Within r²SCAN, tetragonal Ti2FeRh9 (P4/mmm) is found to have an average QTAIM atomic volume of Ti of 8.8 Å^3, an average QTAIM atomic volume of Fe of 10.0 Å^3 and an average QTAIM atomic volume of Rh of 15.3 Å^3. La2AgGa3 (Fmmm) was studied in r²SCAN, where its average QTAIM atomic volume of La equals 23.9 Å^3, its average QTAIM atomic volume of Ag equals 25.1 Å^3 and its average QTAIM atomic volume of Ga equals 24.1 Å^3. Within r²SCAN, orthorhombic Ca2Pd2As (Immm) is found to have an average QTAIM atomic volume of Ca of 14.0 Å^3, an average QTAIM atomic volume of Pd of 24.6 Å^3 and an average QTAIM atomic volume of As of 27.2 Å^3. Within r2SCAN+rVV10, tetragonal NaLaSe4 (P4/nbm) is found to have an average QTAIM atomic volume of Na of 9.8 Å^3, an average QTAIM atomic volume of La of 21.2 Å^3 and an average QTAIM atomic volume of Se of 30.7 Å^3. tetragonal Ca4GaP (P4/mmm) was studied in r²SCAN, where its average QTAIM atomic volume of Ca equals 17.3 Å^3, its average QTAIM atomic volume of Ga equals 60.6 Å^3 and its average QTAIM atomic volume of P equals 48.9 Å^3. Within r²SCAN, orthorhombic Ti4Ru3Ir (Pmmm) is found to have an average QTAIM atomic volume of Ti of 9.0 Å^3, an average QTAIM atomic volume of Ru of 19.4 Å^3 and an average QTAIM atomic volume of Ir of 21.5 Å^3. cubic Cu6CoSnS8 (F-43m) was studied in r²SCAN, where its average QTAIM atomic volume of Cu equals 13.1 Å^3, its average QTAIM atomic volume of Co equals 12.3 Å^3, its average QTAIM atomic volume of Sn equals 17.5 Å^3 and its average QTAIM atomic volume of S equals 22.9 Å^3. Within r²SCAN, orthorhombic radium carbonate (Pnma) is found to have an average QTAIM atomic volume of Ra of 28.6 Å^3, an average QTAIM atomic volume of C of 3.2 Å^3 and an average QTAIM atomic volume of O of 16.8 Å^3.